Calculated properties

A sheet of Sc2InAl3S3Te6 was studied in PBEsol (remark: doubtful: it includes the strain energy of another functional's geometry), where its mixing energy relative to isostructural InAlSTe2 and ScAlSTe2 sheets equals 3.165 meV per atom.